Calculated properties

We ran DFT-r2SCAN on a Zn atom (bonded to 3 O; to 4 O without the defect; 1.38 Å from the defect) at an O vacancy (charge 0; the missing O was bonded to 2 Ga and 1 Zn; nearest metals Zn at 1.4 Å, Ga at 1.6 Å, Ga at 2.6 Å, Ga at 3.2 Å and Zn at 3.5 Å) in amorphous InGaZnO4 (cooled at 3 K/ps) (remark: such values missed their lab check; a learned potential made the glass; the sign means little, as η is near 1) and found that its electric quadrupole interaction constant C_Q(⁶⁷Zn) is -8.3 MHz and its EFG asymmetry parameter η is 0.97.